r2SCAN gives an In atom (with a share of the trapped electrons; neighbours O at 2.17, 2.22 and 2.23 Å; nearest metal Zn at 2.58 Å; 1.42 Å from the defect) at an O vacancy holding one H (charge -1; as H on metal; the missing O was bonded to 1 In and 3 Zn; nearest metals In at 1.4 Å, Zn at 2.2 Å, Zn at 2.4 Å, Zn at 3.0 Å and In at 3.2 Å) in InGaZnO$_{4}$ in the amorphous phase (remark: a learned potential made the glass; metals trap two of the electrons, and in HSE06 such forms are almost never as stable as charge +1; includes a lasting rearrangement of the glass) a defect-induced increase in the s-electron population of the atom's sphere of 0.23.